| crystal | space group | system | method | remark | result |
|---|---|---|---|---|---|
| GaN (gallium(III) nitride) | - | Ti_i | r²SCAN with HSE06 band edges | a lower state may be missing; an unsure finite-size correction; such peaks were too low in GaN | vertical emission energy for radiative hole capture by the +2 state 1.07 eV |
| bare NiSi(010), in the setting Pnma, whose b is the shortest axis | - | O atom (in C4H10AlO; bonded to C and Al, and to Si of the surface) of reacted AlMe2(OiPr) (split into C4H10AlO (on Ni and Si) and CH3 (on Si)), coverage 0.44 per nm² | PBEsol ΔSCF on r²SCAN+rVV10 geometries | not checked against measurements; the thin slab distorts; the surface is metastable, as it has a lower form; other products may be lower | core-level O 1s binding-energy shift (relative to O bonded to C and Al in gaseous AlMe2(OiPr), after adding the adsorbate-free surface's work function) 0.42 eV |
| molybdenum adatom layer on the silicon-terminated Mo3Si(110) surface | - | surface cell area 1.35 nm² | optB88-vdW//rev-vdW-DF2 | not checked against measurements | average formation energy per adsorbate with respect to solid Mo, 0.7 adsorbates/nm² 1.19 eV; average formation energy per adsorbate with respect to solid Mo, 17.7 adsorbates/nm² 0.40 eV |
| bare Si(001)-2×1 | - | gain peak (mostly the Si-H stretch of SiH bonded to three Si) in the infrared difference spectrum (after less before, reacting groups only, field normal to the surface, 20 cm-1 line width) of the step SiH4(g) → SiH3* + H* (at neighbouring atoms of two dimers in one row (bare Si and bare Ge)), cell area 2.4 nm² | r²SCAN+rVV10 | not checked against measurements; this method's intensities are noisy on Si and Ge, and weak ones by twofold or more; the product may have lower forms | per-cell gain in infrared absorption intensity, given as that of one equally tall line 8.8 km/mol |
| amorphous SiO2 (4.1 OH/nm²) after the reaction O-H* + Ru(PhEt)(Et-chd) → O-Ru(PhEt)(Et-chd·H)* | - | H2 adsorbed, 1.45 nm² supercell | rev-vdW-DF2//r²SCAN+rVV10 | not checked against measurements; one patch of a glass that a learned potential made; the precursor's own reaction is doubtful; the slab has a lower form | adsorption energy of the intact molecule, negative when bound -0.08 eV |
| I adatom on the Si-terminated (111) surface of CoSi2 | - | - | detailed balance with unit sticking on optB88-vdW//rev-vdW-DF2 | the same calculation in rev-vdW-DF2 missed its lab check on binding energies | log10(kd/s⁻¹) for desorption at 200 °C -11.9; log10(kd/s⁻¹) for desorption at 300 °C -7.4; log10(kd/s⁻¹) for desorption at 400 °C -4.3 |
| RuAl(110) slab with one Pt atom substituted at the Ru site 4.2 Å below its Al/Ru-terminated surface | - | - | r²SCAN+rVV10 on rescaled rev-vdW-DF2 geometries | the same calculation in rev-vdW-DF2 missed its lab check on pure metals; the slab may have a lower magnetic state | substitutional energy of Pt at the Ru site (μ_Pt and μ_Ru from the pure solids) -1.46 eV |
| ScRu2 | P63/mmc | - | RPBE | not checked against measurements | (ρ₀λ)_a, constant mean free path 14.1 ×10⁻¹⁶ Ω m²; c-axis ρ₀λ figure of merit in the constant-mean-free-path approximation 6.57 ×10⁻¹⁶ Ω m²; (ρ₀λ)_avg, average over transport directions, constant mean free path 10.2 ×10⁻¹⁶ Ω m² |
| AlF on Rh(111) | - | surface cell area 1.01 nm² | r²SCAN+rVV10//rev-vdW-DF2 | not checked against measurements; lies above a mixture of thinner and denser layers in rev-vdW-DF2; the slab's lower magnetic state isn't used | average chemisorption or physisorption energy per adsorbate at 4.0 per nm², negative if bound -4.13 eV; average chemisorption or physisorption energy per adsorbate at 6.0 per nm², negative if bound -4.06 eV; average chemisorption or physisorption energy per adsorbate at 9.9 per nm², negative if bound -4.11 eV |
| the reaction MoH2Cp2* + H* → MoH2(Cp)* + CpH* on Mo(110) | - | - | optB88-vdW//rev-vdW-DF2 | the same calculation in rev-vdW-DF2 missed its lab check; the saddle is only one stage's, and another may be higher; a lower minimum lies just before the saddle; DFT didn't follow the whole path; the top lies below the separated reactants or products | ΔE‡ from the separately adsorbed reactants -0.34 eV |
| transition state of the gas-phase reaction CoCp2 + Si(OH)4 → Co(OSi(OH)3)Cp + CpH | - | doublet path; second reactant: a molecular model of a silanol, in a model with no Si-H; surface modeled: silica | ωB97X-D3(BJ) | - | distance between the Co and C atoms of the bond being broken 2.21 angstrom; Co-C Mayer bond order (breaking bond) 0.89; distance between the H and O atoms of the bond being broken 1.29 angstrom; H-O Mayer bond order (breaking bond) 0.32; Co-O distance (forming bond) 1.90 angstrom; Mayer bond order of the forming Co-O bond 0.54 |
| anatase TiO2 supercell of 8 formula units with 1 Al and 1 Sb substituting for Ti | - | lowest in energy of the arrangements tried, relaxed to σij = 0, P-42m space group, ideal anatase frame with a ≤ b, one domain, fixed-strain response at 0 K | DFT (PBEsol) | the same calculation in r2SCAN+rVV10 missed its lab check | orientationally averaged static dielectric constant 33.2; static dielectric constant ε0 in the a direction 40.4; static εr along b 40.4; static relative permittivity along the c axis 18.8 |